Computed values

* bare CoSi2(111) slab whose topmost trilayer is Si–Co–Si, Si atom (in Cl2Si; bonded to 2 Cl, and to Co of the surface) of reacted SiCl4 (split into Cl2Si (on Co) and 2 × Cl (on Co and Si)), coverage = 0.91/nm2: r2SCAN+rVV10 (remark: other products may be lower) Si–Cl bond length 2.05 Å, Si–Co(surf) bond length 2.12 Å, Δz above the uppermost heavy atom of the adsorbate-free surface 1.7 Å